Computed values

Task: estimate the r2SCAN result for monoclinic In<sub>3</sub>TlS<sub>5</sub> in C2/m.
Answer: bulk modulus 38 GPa

Task: estimate the r2SCAN result for hexagonal Ta<sub>9</sub>Rh<sub>2</sub>S<sub>6</sub> in P-62m.
Answer: bulk modulus 137 GPa

Q: What does r2SCAN give for orthorhombic HfMnCuS<sub>4</sub> in Imma?
A: The bulk modulus is 81 GPa.

Q: What does PBEsol give for orthorhombic Ir<sub>3</sub>ZrMg<sub>2</sub> in Cmmm?
A: The bulk modulus is 176 GPa.

Q: What does r2SCAN give for monoclinic In<sub>3</sub>Cu in P2<sub>1</sub>/m?
A: The bulk modulus is 54 GPa.

Q: What does r2SCAN give for Cu2CdGeTe3S in Cm?
A: The bulk modulus is 56 GPa.

Q: What does r2SCAN give for hexagonal MoHfSi in P-62m?
A: The bulk modulus is 190 GPa.

Q: What does r2SCAN give for cubic IrHf<sub>3</sub>Ca<sub>24</sub>O<sub>32</sub> in Pm-3m?
A: The bulk modulus is 110 GPa.

Q: What does r2SCAN give for Ti3BiTe in P21/m?
A: The bulk modulus is 61 GPa.

Q: What does r2SCAN+U give for monoclinic Sn<sub>3</sub>Ba<sub>2</sub>O<sub>8</sub> in C2/m?
A: The bulk modulus is 106 GPa.

Task: estimate the r2SCAN result for L21 MnFe<sub>2</sub>Ge.
Answer: bulk modulus 134 GPa

Task: estimate the r2SCAN result for orthorhombic YLaSe<sub>3</sub> in Cmcm.
Answer: bulk modulus 65 GPa

Q: What does r2SCAN+rVV10 give for orthorhombic KSO<sub>2</sub>Br in Pmmn?
A: The bulk modulus is 16 GPa.

Q: What does r2SCAN give for rhombohedral ordered LiI<sub>0.2</sub>Cl<sub>0.8</sub> in R-3m?
A: The bulk modulus is 30 GPa.

Q: What does r2SCAN+rVV10 give for LiBi3S5 in C2/m?
A: The bulk modulus is 47 GPa.

Task: estimate the r2SCAN result for orthorhombic NiCa in Cmcm.
Answer: bulk modulus 47 GPa